Computed values

crystal & case & functional & remark & ¹⁷O a$_{iso}$ [MHz] & principal ¹⁷O HFCC (smallest in magnitude) [MHz] & ¹⁷O HFC tensor principal value of intermediate magnitude [MHz] & largest-magnitude principal value of the ¹⁷O hyperfine tensor [MHz] \\
\hline
InGaZnO$_4$ (amorphous, quench rate = 270 K/ps) & O atom (neighbours Zn at 2.00 Å (which has 5 O), Zn at 2.03 Å (4 O), In at 2.07 Å (4 O), In at 2.30 Å (4 O); 3.05 Å from the defect) at an O vacancy holding one H (charge 0; as H on metal; the missing O was bonded to 2 In and 1 Ga; nearest metals Ga at 1.7 Å, In at 2.3 Å, In at 3.3 Å, Ga at 3.5 Å and Zn at 3.7 Å) & DFT (r2SCAN) & not checked against measurements; a learned potential made the glass; this form is never the stable one in HSE06 & -57.5 & -44.5 & -44.6 & -83.4 \\
amorphous mixed oxide of indium, gallium and zinc in the atomic proportions 1:3:2 & O atom (neighbours Ga at 1.78 Å (which has 3 O), Ga at 1.90 Å (5 O), In at 2.35 Å (5 O); 3.76 Å from the defect) at an O vacancy holding one H (charge 0; as H on metal; the missing O was bonded to 1 In, 1 Ga and 1 Zn; nearest metals Zn at 1.9 Å, In at 2.2 Å, Ga at 2.9 Å, Zn at 3.3 Å and Zn at 3.7 Å) & DFT (r2SCAN) & not checked against measurements; a learned potential made the glass; this form is never the stable one in HSE06 & -17.0 & -6.1 & -6.6 & -38.2 \\
amorphous Ga-Zn-O with Ga:Zn = 5:1 & O atom (neighbours Ga at 1.87 Å (which has 4 O), Ga at 1.94 Å (4 O), Zn at 2.06 Å (4 O), Ga at 2.26 Å (5 O); 2.4 Å from the defect) at an O vacancy (charge +1; the missing O was bonded to 3 Ga; nearest metals Ga at 1.9 Å, Ga at 2.1 Å, Ga at 2.4 Å, Ga at 2.4 Å and Ga at 3.2 Å) & DFT (r2SCAN) & not checked against measurements; a learned potential made the glass; this form is never the stable one in HSE06 & -51.3 & -36.2 & -36.3 & -81.4 \\
Ga$_2$O$_3$ in the amorphous state & O atom (neighbours Ga at 1.83 Å (which has 3 O), Ga at 1.89 Å (3 O), Ga at 2.01 Å (6 O); 2.16 Å from the defect) at an O vacancy holding one H (charge 0; as H on metal; the missing O was bonded to 3 Ga; nearest metals Ga at 1.4 Å, Ga at 1.8 Å, Ga at 2.6 Å, Ga at 3.4 Å and Ga at 3.5 Å) & LAK on r²SCAN geometries & not checked against measurements; a learned potential made the glass; this form is never the stable one in HSE06 & -45.8 & -32.6 & -32.8 & -72.1 \\
amorphous Ga-Zn-O with Ga:Zn = 1:1 & O atom (neighbours Ga at 1.86 Å (which has 5 O), Zn at 1.92 Å (4 O), Zn at 1.95 Å (3 O); 5.43 Å from the defect) at an O vacancy holding one H (charge 0; as H on metal; the missing O was bonded to 2 Ga and 2 Zn; nearest metals Zn at 1.9 Å, Zn at 2.0 Å, Ga at 2.4 Å, Ga at 2.4 Å and Zn at 3.1 Å) & DFT (r2SCAN) & not checked against measurements; a learned potential made the glass; this form is never the stable one in HSE06 & -47.1 & -37.4 & -37.5 & -66.5 \\